Q: What does B2GP-PLYP-D3(BJ)//ωB97X-D3(BJ) give for the gas-phase ion-pair formation e⁻ + SnCl2(NEt2) → SnCl2⁻ + NEt2⁺ (rearranged) + e⁻ (remark: not checked against measurements)?
A: The thermochemical threshold energy at 0 K is 4.59 eV.

Q: What does r2SCAN+rVV10 give for MoCl5 adsorbed on a full inhibitor layer of butylamine (bound by BuNH2 → C4H10N* + ½ H2; 5.6 per nm²) on TiN(100) (clean surface) (1.78 nm² cell) (remark: the adsorbed precursor is ionized, so this holds only at about one per cell)?
A: The shortest distance from the molecule's Cl to an inhibitor's H is 2.60 Å, the height of the precursor's Mo above the undisturbed layer's top heavy atom is 2.3 Å and the net Bader charge of the adsorbed molecule is -0.76 e.

Task: estimate the HSE06 on r2SCAN geometries result for an O atom (bonded to 1 In and 2 Zn; 2.82 Å from the defect) at interstitial H (charge -1; as H on metal; nearest metals Zn at 1.6 Å, Zn at 1.7 Å, Ga at 2.3 Å, Zn at 2.8 Å and In at 3.1 Å) in a-In–Ga–Zn–O with cation ratio In:Ga:Zn = 1:3:6 (remark: such values missed their lab check; a learned potential made the glass; usually not the lowest form at this charge).
Answer: quadrupole coupling C_Q of ¹⁷O 4.13 MHz

Task: estimate the r2SCAN+rVV10 result for one CO2 molecule in low-density non-crystalline SiO<sub>2</sub> (at one cell's bottleneck, in a ring of 9 Si and 9 O atoms, centred 2.81 Å from the nearest atom of the undisturbed glass, closest contact O to O 2.72 Å) (remark: the glass is a bond-switching model).
Answer: length of the hop over the barrier 2.4 Å, largest net move of an atom of the glass in the hop over the barrier 0.1 Å, barrier of that single hop from its shallower side (at coarser settings) 0.08 eV and barrier of that single hop from its deeper side (at coarser settings) 0.10 eV

Q: What does PBEsol + Landauer transport give for the Σ25 (430)[001] symmetric tilt grain boundary in rock-salt ZrN (remark: the same calculation in r2SCAN missed its lab check on pure metals' clean boundaries; may depend on the cell's size)?
A: The specific resistance is 0.664 fΩ m², the mean electron reflection probability is 42.9 % and the Landauer conductance per area is 0.6462 ×10¹⁵ S/m².

Task: estimate the DFT-r2SCAN result for the N_Ni–O_Ni defect pair, with both N and O off-center, in nickel monoaluminide (NiAl) (Pm-3m) (CsCl type structure, 108-site supercell, 4.30 Å apart, on lattice sites 4.96 Å apart, sharing no host neighbours, N beside 4 Al and 1 Ni, O beside 3 Al and 1 Ni).
Answer: change in the relaxation volume on pairing 0.7 Å³, largest displacement of a host atom 0.30 Å, Bader charge of N -2.23 e, shortest N-Al distance 1.92 Å, displacement of N off the lattice site 1.23 Å and Bader charge of O -1.68 e

Task: estimate the r2SCAN+rVV10 result for the reaction O-H* + MoO2Cl2 → O-MoO2Cl* + HCl at a full inhibitor layer of butylphosphonic acid (bound by BuPO3H2 + OH* → PC4H10O3* + H2O; 3.3 per nm²), less one molecule per cell, on amorphous HfO<sub>2</sub> with 6.7 OH/nm² (1.19 nm² cell) (remark: not checked against measurements; one patch of a glass that a learned potential made).
Answer: transition-state energy (relative to the separated reactants) -0.24 eV, activation barrier (from the adsorbed state) 0.87 eV, shift of the transition-state energy by the inhibitor (inhibited less uninhibited surface, each at its best site) 0.88 eV, reaction energy (from the separated reactants to the adsorbed products) -0.52 eV and reaction energy (from the separated reactants to the separated products) -0.47 eV

Task: estimate the HSE06 (partly with r2SCAN force constants) + T-matrix and Boltzmann transport result for a gallium-for-silicon substitution in beta-silicon nitride (charge -1, no free-carrier scattering, 1e20 defects/cm³) (remark: the same calculation in r2SCAN missed its lab check on dopants that give free carriers; the defect's scattering is probably a little low; this method makes the pure crystal's conductivity far too high).
Answer: mean phonon-defect scattering rate (2 THz) 0.66 ns⁻¹, mean phonon-defect scattering rate (3 THz) 10 ns⁻¹, mean phonon-defect scattering rate (4 THz) 35 ns⁻¹, mean phonon-defect scattering rate (6 THz) 190 ns⁻¹, mean phonon-defect scattering rate (8 THz) 130 ns⁻¹ and mean phonon-defect scattering rate (12 THz) 110 ns⁻¹

Task: estimate the PBEsol on r2SCAN+rVV10 geometries result for perovskite BaTiO3 with 1 Ti vacancy and 2 O vacancies in 8 formula units (lowest arrangement found, stress-free, space group Cm, pseudocubic axes a ≤ b ≤ c) (remark: not checked against measurements).
Answer: mean Born effective charge of Ba along a 2.82 e, mean Born effective charge of Ba along b 2.82 e, mean Born effective charge of Ba along c 2.63 e, mean Born effective charge of Ti along a 5.71 e, mean Born effective charge of Ti along b 5.71 e and mean Born effective charge of Ti along c 5.47 e

Task: estimate the RPBE result for a single W adatom on bare θ-TaN(0001), ending in Ta (remark: the same calculation in r2SCAN+rVV10 missed its lab check on barriers).
Answer: hopping diffusion barrier in the easiest direction 0.332 eV

Task: estimate the scalar-relativistic ωB97M-V result for the isolated neutral Li–Bi diatomic system (lowest electronic state found, relative to the separate atoms) (remark: not checked against measurements; lacks spin-orbit coupling, which matters here).
Answer: interaction energy (0.7 Å apart) 163.2 eV, interaction energy (0.8 Å apart) 102.8 eV, interaction energy (0.9 Å apart) 65.76 eV, interaction energy (1 Å apart) 42.86 eV, interaction energy (1.1 Å apart) 28.51 eV and interaction energy (1.2 Å apart) 19.30 eV

Task: estimate the r2SCAN+rVV10//rev-vdW-DF2 result for cyclo-C(CH<sub>2</sub>CH<sub>3</sub>)CH<sub>2</sub>CH<sub>2</sub>CHCHCH adsorbed on Ru(10-15) (remark: the same calculation in rev-vdW-DF2 missed its lab check on binding energies).
Answer: harmonic free energy of adsorption at 10 Pa (200 °C) -2.24 eV, harmonic free energy of adsorption at 10 Pa (300 °C) -1.95 eV and harmonic free energy of adsorption at 10 Pa (400 °C) -1.66 eV

Task: estimate the HSE06 on r2SCAN geometries result for an O atom (bonded to 1 In, 1 Ga and 2 Zn; 3.37 Å from the defect) at an O vacancy (charge +2; the missing O was bonded to 1 Ga and 2 Zn; nearest metals Ga at 2.5 Å, Zn at 2.8 Å, Zn at 2.9 Å, In at 3.0 Å and Ga at 3.7 Å) in amorphous InGaZnO4 of low density (4.75 g/cm³) (remark: such values missed their lab check; a learned potential made the glass).
Answer: quadrupole coupling C_Q of ¹⁷O 3.12 MHz

Q: What does r2SCAN-D4/SMD//B3LYP-D4 give for aqueous-phase Si–O bond scission in the SiO<sub>2</sub> model cluster Si(OH)<sub>2</sub>F-OSi(OH)<sub>3</sub> by H2O with the assistance of F⁻ (3 further explicit waters, etchant at 1 mol/L, associative path) (remark: this method missed its lab check; in ωB97M-V/SMD it lies below a neighboring minimum, so is no barrier from that side)?
A: The Gibbs energy of the first transition state relative to the separated reactants (Si-O forms, 25 °C) is 6.7 kJ/mol.

Task: estimate the RPBE-D3//r2SCAN+rVV10 result for atomic F adsorbed on Si(100)-(2×1), with one Cl on each dimer atom (coverage 0.85 per nm²) (remark: not checked against measurements; a bond of the surface opens).
Answer: adsorption energy (negative if bound) -3.51 eV and adsorption energy (against half a free F2 molecule) -2.53 eV

Task: estimate the DFT-HSE06 result for a normal near-interface Si-Si bond with H introduced at the site in model 2 of the SiO<sub>2</sub>/Si(001) stack (1.9 Å into the Si from interface 1) (remark: one site in one model; not checked against measurements).
Answer: passivation reaction energy (negative if exothermic) exchanging atoms with H2 molecules (Fermi level at mid-gap of Si) 0.70 eV